First-principles data

α-cristobalite SiO2(101) with 4.9 F per nm², surface O atom (bonded to 2 Si, and to Al of the adsorbate; 1.3 Å below the adsorbate-free surface's top heavy atom) beside intact adsorbed AlMe2(OiPr), coverage 0.61 per nm² / PBEsol ΔSCF on r²SCAN+rVV10 geometries (remark: its lab check passed, but had no case like this) / core-level O 1s binding energy (from the vacuum level of the adsorbate-free surface, calibrated to one measured line): 538.91 eV / core-level O 1s binding-energy shift (relative to the substrate's own line): -0.02 eV
hydroxylated α-Al2O3(0001) (15.3 bridging OH/nm²), surface O atom (bonded to 2 Al, and to Si of the adsorbate; level with the adsorbate-free surface's top heavy atom; one of 2 alike) beside the adsorbed product of the step O-H* + O-SiHCl2* → (O)2SiHCl* + HCl (earlier: SiHCl3 binds at O-H and loses Cl as HCl), at a coverage of 0.73/nm² / r²SCAN ΔSCF on r²SCAN+rVV10 geometries (remark: its lab check passed, but had no case like this; the product may have lower forms) / core-level O 1s binding energy (from the vacuum level of the adsorbate-free surface, calibrated to one measured line): 535.14 eV / core-level O 1s binding-energy shift (relative to the substrate's own line): 0.90 eV / initial-state part of the O 1s shift (relative to the substrate's own line): 0.53 eV / final-state (screening) part of the O 1s shift (relative to the substrate's own line): 0.37 eV
fluorinated m-HfO2(-111) at a coverage of 18.3 F atoms nm⁻², surface O atom (bonded to 2 Hf; 3.5 Å below the adsorbate-free surface's top heavy atom) beside intact adsorbed Si(OEt)4, at a coverage of 0.76/nm² / r²SCAN ΔSCF on r²SCAN+rVV10 geometries (remark: its lab check passed, but had no case like this; the surface is metastable, as it has a lower form; a bond of the surface opens) / core-level O 1s binding energy (from the vacuum level of the adsorbate-free surface, calibrated to one measured line): 536.86 eV / core-level O 1s binding-energy shift (relative to the substrate's own line): -0.98 eV / initial-state part of the O 1s shift (relative to the substrate's own line): -0.83 eV / final-state (screening) part of the O 1s shift (relative to the substrate's own line): -0.15 eV
hydroxylated wurtzite ZnO(0001), with 5.6 bridging OH per nm², surface O atom (bonded to Zn, and to Si of the adsorbate; 0.1 Å above the adsorbate-free surface's top heavy atom) beside the adsorbed product of the step O-H* + SiH(NMe2)3 → O-SiH(NMe2)2* + HNMe2, coverage 0.92 per nm² / PBEsol ΔSCF on r²SCAN+rVV10 geometries (remark: its lab check passed, but had no case like this; the slab has an unscreened polarization field; the slab's own field lowers the top's lines by roughly 0.2 eV against the substrate's; the product may have lower forms) / core-level O 1s binding energy (from the vacuum level of the adsorbate-free surface, calibrated to one measured line): 533.85 eV / core-level O 1s binding-energy shift (relative to the substrate's own line): 0.32 eV
bare Ta(110), O atom (in C5MoO5; bonded to C; one of 2 alike) of the adsorbed product of the step Mo(CO)6 → Mo(CO)5* + CO*, coverage 0.81 per nm² / PBEsol ΔSCF on r²SCAN+rVV10 geometries (remark: its lab check passed, but had no case like this; the product may have lower forms; a charge-transfer final state, so the main line may lie higher) / core-level O 1s binding energy (from the Fermi level, calibrated to one measured line): 532.33 eV
fluorine-passivated Si(100)-2×1 surface with a single F on every dimer atom, O atom (in C5H2F6O2; bonded to H and C; donating an H bond to O) of reacted hexafluoroacetylacetone (enol) (inserted into a surface Si-Si bond), at a coverage of 0.85/nm² / PBEsol ΔSCF on r²SCAN+rVV10 geometries (remark: its lab check passed, but had no case like this; other products may be lower) / core-level O 1s binding energy (from the vacuum level of the adsorbate-free surface, calibrated to one measured line): 539.22 eV
clean Cu2O(111) slab, O atom (in C2F3O2; bonded to C, and to Cu of the surface) of reacted CF3COOH (split into C2F3O2 (on Cu) and H (on O)), at a coverage of 0.81/nm² / PBEsol ΔSCF on r²SCAN+rVV10 geometries (remark: its lab check passed, but had no case like this; another termination may be more stable; the surface is metastable, as it has a lower form; includes a rearrangement of the slab; other products may be lower) / core-level O 1s binding energy (from the vacuum level of the adsorbate-free surface, calibrated to one measured line): 537.36 eV / core-level O 1s binding-energy shift (relative to the substrate's own line): 1.35 eV
(0001) face of hexagonal-phase La2O3 after hydroxylation, with OH at an areal density of 10.0 nm⁻², surface O atom (bonded to 3 La, and to Al of the adsorbate; 0.7 Å below the adsorbate-free surface's top heavy atom) beside the adsorbed product of the step O-H* + AlMe2(OiPr) → O-AlMe(OiPr)* + CH4, at a coverage of 0.83/nm² / PBEsol ΔSCF on r²SCAN+rVV10 geometries (remark: its lab check passed, but had no case like this; one of several forms of this termination; the surface is metastable, as it has a lower form; the product may have lower forms; a little less sure, as it converged slowly) / core-level O 1s binding energy (from the vacuum level of the adsorbate-free surface, calibrated to one measured line): 532.98 eV
β-Si3N4(0001) with 6.0 NH2 and 6.0 NH per nm², O atom (in a molecule with no bond to the surface; bonded to C and Si; one of 4 alike) of intact adsorbed Si(OEt)4, coverage 0.67 per nm² / HSE06 ΔSCF on r²SCAN+rVV10 geometries (remark: its lab check passed, but had no case like this) / core-level O 1s binding energy (from the vacuum level of the adsorbate-free surface, calibrated to one measured line): 537.02 eV
hydroxylated β-Ga2O3(010) surface with 5.8 terminal and 5.8 bridging OH groups per nm², surface O atom (bonded to H and Ga, and to Ga of the adsorbate; 0.3 Å below the adsorbate-free surface's top heavy atom) beside the adsorbed product of the step O-GaEt2* + N2O → O-GaEt(OEt)* + N2 (earlier: GaEt3 binds at O-H and loses Et as C2H6), at a coverage of 0.73/nm² / r²SCAN ΔSCF on r²SCAN+rVV10 geometries (remark: its lab check passed, but had no case like this; the product may have lower forms) / core-level O 1s binding energy (from the vacuum level of the adsorbate-free surface, calibrated to one measured line): 537.84 eV / core-level O 1s binding-energy shift (relative to the substrate's own line): 2.10 eV / initial-state part of the O 1s shift (relative to the substrate's own line): 1.24 eV / final-state (screening) part of the O 1s shift (relative to the substrate's own line): 0.86 eV
(001)-oriented anatase TiO2 after surface hydroxylation (4.7 × 10¹⁴ terminal OH groups/cm²), O atom (in C4H13N2OTi; bonded to H and Ti; donating an H bond to O) of the adsorbed product of the step O-Ti(NMe2)3* + OH → O-Ti(NMe2)2(OH)* + NMe2 (earlier: Ti(NMe2)4 binds at O-H and loses NMe2 as HNMe2), at a coverage of 0.78/nm² / PBEsol ΔSCF on r²SCAN+rVV10 geometries (remark: its lab check passed, but had no case like this; the real surface's full reconstruction is left out; the product may have lower forms) / core-level O 1s binding energy (from the vacuum level of the adsorbate-free surface, calibrated to one measured line): 536.20 eV / core-level O 1s binding-energy shift (relative to the substrate's own line): 0.51 eV
clean Ge(100)-p(2×2) with buckled dimers, O atom (in MoO2; bonded to Mo, and to Ge of the surface) of the adsorbed product of the step MoO2Cl* → MoO2* + Cl* (earlier: MoO2Cl2 dissociates at its bond to Cl), at a coverage of 0.78/nm² / r²SCAN ΔSCF on r²SCAN+rVV10 geometries (remark: its lab check passed, but had no case like this; the product may have lower forms) / core-level O 1s binding energy (from the vacuum level of the adsorbate-free surface, calibrated to one measured line): 534.77 eV
hydroxylated bixbyite In2O3(111), with 3.4 bridging OH per nm², surface O atom (bonded to 3 In, and to Sn of the adsorbate; 0.6 Å below the adsorbate-free surface's top heavy atom) beside the adsorbed product of the step O-Sn(NMe2)3* + H2O → O-Sn(NMe2)2(OH)* + HNMe2 (earlier: Sn(NMe2)4 binds at O-H and loses NMe2 as HNMe2), coverage 0.56 per nm² / HSE06 ΔSCF on r²SCAN+rVV10 geometries (remark: its lab check passed, but had no case like this; the product may have lower forms) / core-level O 1s binding energy (from the vacuum level of the adsorbate-free surface, calibrated to one measured line): 533.91 eV / core-level O 1s binding-energy shift (relative to the substrate's own line): 0.08 eV